{"formula": "α-SnO", "sg": "No. 129", "case": "F dopant on an O site complexed with a K dopant on a Sn site, in the q = 0 charge state", "xc": "r2SCAN", "remark": "such values missed their lab check, which had only other elements", "ΔE_B(Sn 3d) w.r.t. perfect bulk (initial-state approx., 1 atom, 2.9 Å from defect center) [eV]": 0.07, "initial-state Sn 3d core-level binding-energy shift relative to the perfect crystal (single atom 3.0 Å from the defect center, lower value of the 2 inequivalent sites at that distance) [eV]": 0.03, "Sn 3d BE shift vs. defect-free bulk in the initial-state approximation (single atom 3.0 Å from the defect centre, higher-valued of 2 environments at this distance) [eV]": 0.17, "initial-state Sn 3d core-level binding-energy shift relative to the perfect crystal, averaged over 2 atoms 3.8 Å from the defect center [eV]": 0.04, "initial-state Sn 3d core-level binding-energy shift relative to the perfect crystal, averaged over 2 atoms 3.9 Å from the defect center [eV]": -0.22, "initial-state Sn 3d core-level binding-energy shift relative to the perfect crystal, averaged over 2 atoms 4.7 Å from the defect center [eV]": 0.04}